Calculations on Y2Pt4GaSn3 (P-4m2) with r2SCAN meta-GGA yield a wavelength of the dip in reflectivity of 440 nm and a reflectance at the local minimum of the reflection spectrum of 39 %.
With r2SCAN+rVV10, we obtain for Ta1 Te4 Ti1 (#164) a wavelength of the dip in reflectivity of 470 nm and a reflectance at the local minimum of the reflection spectrum of 31 %.
With r2SCAN meta-GGA, we obtain for Ga1 Mg1 Sr3 (#63) a wavelength of the dip in reflectivity of 560 nm and a reflectance at the local minimum of the reflection spectrum of 52 %.
Calculations on Ag6 Ga4 Mg1 (#187) with r2SCAN meta-GGA yield a wavelength of the dip in reflectivity of 560 nm and a reflectance at the local minimum of the reflection spectrum of 63 %.
Calculations on O2 Rh1 (#136) with r2SCAN meta-GGA yield a wavelength of the dip in reflectivity of 630 nm and a reflectance at the local minimum of the reflection spectrum of 22 %.
Calculations on Cu2 Zn1 Zr3 (#227) with r2SCAN meta-GGA yield a wavelength of the dip in reflectivity of 400 nm and a reflectance at the local minimum of the reflection spectrum of 47 %.
Calculations on C1 Ge1 Sb1 Sc4 (#63) with r2SCAN meta-GGA yield a wavelength of the dip in reflectivity of 740 nm and a reflectance at the local minimum of the reflection spectrum of 39 %.
With r2SCAN meta-GGA, we obtain for La6SnBi (P4/mmm) a wavelength of the dip in reflectivity of 440 nm and a reflectance at the local minimum of the reflection spectrum of 45 %.
Calculations on Ac2 Li1 Pt4 Si3 (#115) with r2SCAN meta-GGA yield a wavelength of the dip in reflectivity of 420 nm and a reflectance at the local minimum of the reflection spectrum of 28 %.
With r2SCAN meta-GGA, we obtain for Ga3 Pd1 Y2 Zn4 (#115) a wavelength of the dip in reflectivity of 410 nm and a reflectance at the local minimum of the reflection spectrum of 46 %.
With r2SCAN meta-GGA, we obtain for Ni1 Pd2 Sc3 (#164) a wavelength of the dip in reflectivity of 440 nm and a reflectance at the local minimum of the reflection spectrum of 28 %.
Calculations on Ga1 Si1 Y1 (#109) with r2SCAN meta-GGA yield a wavelength of the dip in reflectivity of 400 nm and a reflectance at the local minimum of the reflection spectrum of 42 %.